DFT results

compound & system & functional & remark & silicon partial atomic charge (IAO scheme, ground state) [e] \\
\hline
SiO2/4H-SiC structure (polar faces) after nitridation & Si atom (bonded to 1 O at 1.65 Å and 3 C at 1.87 to 1.88 Å; 0.7 Å into the 4H-SiC from the interface at the Si face (0001) of 4H-SiC) in a stack & DFT-HSE06 & one small model of the interface & 1.27 \\